DFT results

compound & symmetry & functional & bulk modulus K [GPa] \\
\hline
ScIn$_{2}$AlN$_{4}$ & P2/m & PBEsol & 203 \\